Calculations on MnZr2TaO8 in C2/m (at 600 K) with r²SCAN+U yield a frequency at 50% cumulative lattice thermal conductivity of 79 cm⁻¹ and a frequency at 90% cumulative lattice thermal conductivity of 284 cm⁻¹.